Relaxed structures from a DFT study of the reaction Si3H8* + Cl* → SiH3SiH2SiH2* + HCl* on Si-terminated MnP-type RhSi(011) (axes b < a < c) precovered with 7.6 Cl per nm²

They can include metastable forms and reference structures, such as a clean host or a free molecule. Learned potentials proposed many of the starting structures, and made any amorphous part.

A slab (Cl12Rh48Si48), relaxed in rev-vdW-DF2 with the first 48 atoms held:
108
Lattice="13.2151 0 0 -5.5688 11.9845 0 0 0 27.5" pbc="T T F"
Si 12.645 1.027 6
Si 5.431 1.414 6
Si 7.949 4.023 6
Si 0.735 4.41 6
Si 3.253 7.019 6
Si 9.255 7.406 6
Si -1.443 10.016 6
Si 4.559 10.403 6
Rh 10.353 0.718 6.726
Rh 1.421 2.201 6.726
Rh 5.657 3.714 6.726
Rh 9.94 5.197 6.726
Rh 0.961 6.71 6.726
Rh 5.244 8.194 6.726
Rh -3.735 9.707 6.726
Rh 0.548 11.19 6.726
Rh 3.475 0.243 6.992
Rh 7.711 1.756 6.992
Rh -1.221 3.239 6.992
Rh 3.015 4.752 6.992
Rh 7.298 6.235 6.992
Rh -1.681 7.748 6.992
Rh 2.602 9.231 6.992
Rh 6.838 10.744 6.992
Si 3.701 2.543 7.718
Si 9.702 2.93 7.718
Si -0.995 5.539 7.718
Si 5.006 5.926 7.718
Si 7.524 8.535 7.718
Si 0.31 8.922 7.718
Si 2.828 11.531 7.718
Si -4.386 11.918 7.718
Si 0.161 2.173 8.795
Si 6.162 2.559 8.795
Si 8.68 5.169 8.795
Si 1.466 5.556 8.795
Si 3.984 8.165 8.795
Si -3.23 8.552 8.795
Si -0.712 11.161 8.795
Si 5.289 11.548 8.795
Rh 6.848 0.35 9.521
Rh 11.084 1.863 9.521
Rh 2.152 3.346 9.521
Rh 6.388 4.859 9.521
Rh -2.544 6.343 9.521
Rh 1.692 7.856 9.521
Rh 5.975 9.339 9.521
Rh -3.004 10.852 9.521
Rh 4.249 1.411 9.739
Rh 3.745 5.932 9.713
Rh -0.956 8.934 9.717
Rh 3.376 10.405 9.738
Rh 8.447 2.932 9.78
Rh -0.468 4.381 9.754
Rh 8.048 7.385 9.758
Rh 7.572 11.926 9.795
Si 9.101 0.717 10.523
Si 1.963 1.079 10.495
Si 4.416 3.721 10.463
Si 10.478 4.082 10.51
Si -0.285 6.727 10.472
Si 5.766 7.063 10.496
Si 8.235 9.712 10.518
Si 1.081 10.052 10.481
Si 11.63 0.816 11.613
Si 6.945 3.786 11.59
Si 5.619 0.371 11.654
Si 0.975 3.422 11.654
Si 9.515 6.468 11.656
Si 2.28 6.796 11.693
Si 4.772 9.403 11.652
Si -2.423 9.825 11.72
Rh 3.302 0.196 12.229
Rh 3.011 4.565 12.159
Rh -1.659 7.595 12.214
Rh 2.459 9.132 12.186
Rh 7.62 1.568 12.283
Rh -1.357 3.13 12.301
Rh 7.186 6.096 12.261
Rh 6.768 10.59 12.333
Rh 0.309 5.602 12.399
Rh 4.556 7.14 12.45
Rh -0.147 10.12 12.449
Rh 0.668 1.156 12.482
Rh 5.018 2.632 12.482
Rh 9.197 4.148 12.46
Rh 8.814 8.627 12.454
Rh 4.129 11.624 12.519
Si 9.802 1.988 13.344
Si 2.752 2.334 13.309
Si 5.088 4.95 13.307
Si -1.95 5.36 13.263
Si 0.548 7.904 13.265
Si 6.564 8.25 13.297
Si -4.141 10.954 13.294
Si 1.88 11.173 13.343
Cl 6.345 1.922 14.385
Cl -0.469 2.179 14.388
Cl 7.99 5.101 14.358
Cl 5.529 10.967 14.421
Cl 4.851 5.156 15.35
Cl -1.978 5.477 15.325
Cl 0.916 7.63 15.284
Cl -3.836 10.759 15.331
Cl 9.689 2.016 15.406
Cl 2.684 2.429 15.371
Cl 6.745 8.148 15.357
Cl 1.85 11.05 15.406
